First-principles data

Within GLLB-SC, BeBrCl (Pbam, orthorhombic) is found to have a calculated energy band gap of 9.09 eV.